Simulation summary

| compound | symmetry | system | functional | result |
|---|---|---|---|---|
| TaO2 | P21/c | (001) surface, 7.6 Å film | SG4 | E_vac − EF 4.2 eV |
| Hf4GaC2Se | P-6m2 | neutral Hf vacancy (site 1 of 2), 32-atom cell | r2SCAN+D3(BJ)-ATM | density of electronic states g(E) within roughly 0.4 eV on either side of the Fermi level 0.274 states/eV per atom |